DFT results

* Ga₃NPSb [#5], Te_{Sb}, 1 in 5: DFT (PBEsol) (remark: doubtful: it relaxed to a cell whose proportions differ from the given one's by over 8%) density of states N(E) averaged over approximately EF ± 0.4 eV 0.206 states/eV per atom
* HfCu₂Se₃ [#12]: DFT (PBEsol) ΔHf -0.73 eV per atom
* FrOsF6 [R-3]: DFT (PBEsol) net magnetic moment μ 0.38 μ_B/atom
* Cu5Si [P-62m], (10-10) surface, 7.6 Å film: HSE12s (remark: doubtful: it includes the strain energy of another functional's geometry) γ_surf 1.26 J/m^2
* HfZrTaSe6 [P3m1]: r2SCAN meta-GGA density of states N(E) averaged over approximately EF ± 0.4 eV 0.265 states/eV per atom
* RuTl₂Cl₂Br₄ [#12], (110) surface plane, 11.3 Å film: r2SCAN meta-GGA electron affinity (EA) 5.94 eV
* RuScK₂O₆ [#225], Lu_{Sc}, 1 in 4: r2SCAN meta-GGA density of states N(E) averaged over approximately EF ± 0.4 eV 0.403 states/eV per atom
* HfIn₂Cl₂Br₄ [#12]: HSE06 hybrid DFT atomic volume 33.5 Å³ per atom
* Zn₂Mg₂Sr [#139], (100) surface plane, 8.8 Å film: HSEsol (remark: doubtful: it includes the strain energy of another functional's geometry) γ_surf 0.81 J/m^2
* Mg4AgGa5 [P4/mmm], (110) surface, 4.2 Å film: vdW-DF2 (remark: doubtful) density of states N(E) averaged over approximately EF ± 0.2 eV 0.428 states/eV per atom
* K2AgVSe4 [Fddd], (100) surface, 4.4 Å film: DFT (PBEsol) maximum site-projected spin moment 2.278 μ_B
* FeSN [#31]: DFT (PBEsol) compression modulus 236 GPa
* Ni₄Pt₅ [#12], (100) surface plane, 8.0 Å film: r2SCAN+rVV10 net magnetic moment μ 0.61 μ_B/atom
* Sn₂S₃Se, Bi_{Se} in a sheet, 1 in 6: HISS calculated largest Eg near the Fermi energy 0.865 eV, calculated occupied-unoccupied gap 0.865 eV, net spin magnetisation per cell 1 μ_B, maximum site-projected spin moment 0.308 μ_B
* AuKRbP [#11], Zn_{Au}, 1 in 8: r2SCAN meta-GGA (remark: doubtful) ΔE_sub 1.19 eV
* double perovskite NbLa₂LiO₆, (010) surface plane, 11.5 Å film: r2SCAN meta-GGA γ_surf 1.09 J/m^2